Simulation summary

Within GFN1-xTB (tight binding), Ge2Si5C in Pmm2 (+5.4% [010]/[001] shear strain) is found to have a DOS near EF (about ±0.2 eV) of 0.042 states/eV per atom, an energy relative to the unstrained structure of 10.52 meV per atom and a shear stress component of 3.136 GPa.
Fe6Ti2LiO13 in P1 was studied in DFT (r2SCAN), where its magnetic moment per atom equals 0.86 μB per atom.
Within DFT (PBE), Ni4Fe2Sr3P6 in Immm is found to have an atomic volume of 16.9 Å³/atom.
Within DFT (r2SCAN), ZnMg5S6 in Cmmm is found to have a formation energy of -1.51 eV atom⁻¹.